## Cd2GeI6 (No. 166)
r²SCAN+rVV10 results
shear modulus: 9 GPa
Young's modulus: 24 GPa

## V8O (No. 136)
r²SCAN results
shear modulus: 71 GPa
Young's modulus: 191 GPa

## CuInSnSe4 (No. 82)
r²SCAN+rVV10 results
shear modulus: 19 GPa
Young's modulus: 49 GPa

## La4Ge2Bi (No. 122)
r²SCAN results
shear modulus: 26 GPa
Young's modulus: 67 GPa